With PBEsol on r2SCAN geometries, we obtain for Mo on Al's site (1.9 Å into the amorphous Al2O3 from the electrode's outer plane; nearest its centre are Mo at 0.0 Å, O at 2.0 Å and O at 2.1 Å) in a stack of amorphous Al2O3 sandwiched between Mo(110) electrodes with 6.2 additional O atoms/nm² (remark: atoms' shifts narrowly missed their lab check; one small model of the interface; the stack has a lower, rebuilt form; includes a wider rearrangement of the stack) a defect-induced initial-state Mo 3d CLS of a single atom at 2.8 Å from the centre of the defect of -0.25 eV, a defect-induced initial-state Mo 3d CLS of a single atom at 3.0 Å from the centre of the defect of -0.04 eV, a defect-induced initial-state Al 2p CLS of a single atom at 3.1 Å from the centre of the defect of -0.37 eV, a defect-induced initial-state Al 2p CLS of a single atom at 3.2 Å from the centre of the defect of -0.45 eV, a mean initial-state Al 2p core-level shift (CLS) in binding energy due to the defect for 2 atoms at 3.4 Å from its centre of -0.29 eV and an initial-state contribution to the defect-induced O 1s binding-energy shift ΔEB of an individual atom 3.4 Å from the defect center (algebraically lower of 2 distinct shifts at that distance) of -0.41 eV.